DFT results

Crystal, Method, Remark, Result
Sn(100) deposited on polar orthorhombic hafnia-structured HfO2(110), r²SCAN+rVV10, this method failed a lab check: a work of adhesion's change between two substrates, ideal work of separation (W_sep) 0.870 J/m^2; work of adhesion (capped at twice the metal surface energy) 0.872 J/m^2; wetting angle 62.1 deg
Fddd Sc2Se3(001)/P4bm Ba2TiSi2O8(110) heterojunction, r²SCAN+rVV10 with HSE06 band edges, -, Ev(Sc2Se3) - Ev(Ba2TiSi2O8) 3.41 eV; Ec(Sc2Se3) - Ec(Ba2TiSi2O8) -1.21 eV
Ta2Se3 in bilayer form, r²SCAN+rVV10, this method failed a lab check: work of separation, interfacial work of separation 0.331 J/m^2
film of I4/mmm Ba2PbO4(110) on R-3 CaPdF6(01-12), r²SCAN+rVV10, -, separation work 0.929 J/m^2; shortest interatomic distance across the interface 2.21 Å; interface dipole -1.20 eV
"P42/nmc Zn3P2(100) on Pnma SrZrO3(001), fit 3", r²SCAN+rVV10, -, separation work 1.27 J/m^2; shortest interatomic distance across the interface 1.91 Å; interface dipole 1.64 eV
film of Im-3m Ta(100) on I4_1/a CaZnF4(001), r²SCAN+rVV10, this method failed a lab check: work of separation, separation work 1.49 J/m^2
film of Pbcn W2C(010) on Fd-3m Si(110), r²SCAN+rVV10, -, shortest interatomic distance across the interface 1.87 Å; interface dipole -0.542 eV
"Al0.6875Ga0.3125As0.75P0.25/InxGa1−xAs (x = 0.125) heterojunction, pseudomorphic on In0.625Ga0.375P(001)", HSE06+SOC, -, Ec(In0.125Ga0.875As) - Ec(Al0.6875Ga0.3125As0.75P0.25) -0.345 eV; Ev(Al0.6875Ga0.3125As0.75P0.25) - Ev(In0.125Ga0.875As) -0.425 eV; theoretical band gap of Al0.6875Ga0.3125As0.75P0.25 1.80 eV; theoretical band gap of In0.125Ga0.875As 1.03 eV
Ni(111) deposited on rutile-structured GeO2(100), r²SCAN+rVV10, this method failed a lab check: a work of adhesion's change between two substrates, ideal work of separation (W_sep) 1.22 J/m^2; work of adhesion (capped at twice the metal surface energy) 1.22 J/m^2; wetting angle 120 deg
ZrNCl/PbI2 vdW heterojunction, r²SCAN+rVV10 with HSE06 band edges, this method failed a lab check: barrier for holes, Ev(PbI2) - Ev(ZrNCl) 0.630 eV
film of Fm-3m HgF2(111) on P6_3/mmc MoSe2(0001), r²SCAN+rVV10, -, separation work 0.408 J/m^2; shortest interatomic distance across the interface 2.85 Å; interface dipole 1.30 eV
film of Pm-3m TiIr3(110) on Pm-3m Ca3SnO(110), r²SCAN+rVV10, -, shortest interatomic distance across the interface 2.66 Å; interface dipole 2.54 eV
"film of R-3m PtCoO2(0001) on P6_3/mmc Hf(0001), lattice match 2", r²SCAN+rVV10, -, separation work 7.54 J/m^2; shortest interatomic distance across the interface 2.47 Å; interfacial contact potential 0.713 eV
Imm2 Cu2SnTe3(010) on P4/nmm PrOBr(001), r²SCAN+rVV10, this method failed a lab check: work of separation, separation work 0.168 J/m^2
film of Pbcn Mo2C(111) on I4/mmm Sr4As2O(001), r²SCAN+rVV10, -, shortest interatomic distance across the interface 2.55 Å; interface dipole 1.88 eV
"P6_3mc CdS(0001)B/R-3c Ga2O3(0001) heterojunction, lattice match 2", r²SCAN+rVV10 with HSE06 band edges, -, Ev(CdS) - Ev(Ga2O3) 0.583 eV; Ec(CdS) - Ec(Ga2O3) -1.86 eV
Fm-3m K2SiF6(111)/P6_3/mmc BaNiO3(10-10) heterojunction, r²SCAN+rVV10 with HSE06 band edges, -, Ev(K2SiF6) - Ev(BaNiO3) -4.09 eV; Ec(K2SiF6) - Ec(BaNiO3) 2.91 eV
LaSi contact on Cd2SeTe(001), DFT-r2SCAN, -, specific interfacial energy -1.12 J/m^2
film of Ibam SiS2(010) on P4/nmm NaMgAs(001), r²SCAN+rVV10, -, separation work 0.190 J/m^2; shortest interatomic distance across the interface 2.86 Å; interface dipole 0.326 eV
Cmc21 K2Se3(010) on I41/a BaMoO4(112), r²SCAN+rVV10, -, separation work 0.486 J/m^2; shortest interatomic distance across the interface 2.67 Å; interface dipole -1.14 eV
Fm-3m Au(111) on P63/mmc Zr3Al3C5(0001), r²SCAN+rVV10, -, separation work 2.96 J/m^2; shortest interatomic distance across the interface 2.46 Å; interfacial contact potential 2.49 eV
Fm-3m TiN(100) on F-43m TaRuSb(100), r²SCAN+rVV10, -, shortest interatomic distance across the interface 1.97 Å; interface dipole -1.06 eV
"InxAl1−xP (x = 0.125)/GaAs heterojunction, pseudomorphic on GaAs(001)", HSE06+SOC, -, Ec(GaAs) - Ec(In0.125Al0.875P) 0.202 eV; Ev(In0.125Al0.875P) - Ev(GaAs) -0.847 eV; theoretical band gap of In0.125Al0.875P 1.95 eV; theoretical band gap of GaAs 1.30 eV
P4_2/mnm SnO2(100)/I4/mmm Ca4Bi2O(001) heterojunction, r²SCAN+rVV10 with HSE06 band edges, -, Ev(SnO2) - Ev(Ca4Bi2O) -3.52 eV; Ec(SnO2) - Ec(Ca4Bi2O) -1.59 eV